First-principles data

a bilayer of WSSe (S-W-Se from the bottom) on WSSe (Se-W-S from the bottom) in AbA BcB stacking (at +4% biaxial strain, sites lettered from the bottom, anions in capitals) was studied in rev-vdW-DF2 with spin-orbit coupling (remark: not checked against measurements), where its valence band splitting at the K point (top two bands) equals 89 meV and its difference in mean electrostatic potential at the atomic sites (upper layer minus lower) equals -83.5 mV.
Within rev-vdW-DF2 with spin-orbit coupling, a van der Waals bilayer of MoSSe in AbA BcB registry with the Se sides of its two Se-Mo-S layers facing each other (at -2% biaxial strain, sites lettered from the bottom, anions in capitals) (remark: not checked against measurements) is found to have a valence band splitting at the K point (top two bands) of 39 meV and a difference in mean electrostatic potential at the atomic sites (upper layer minus lower) of -28.4 mV.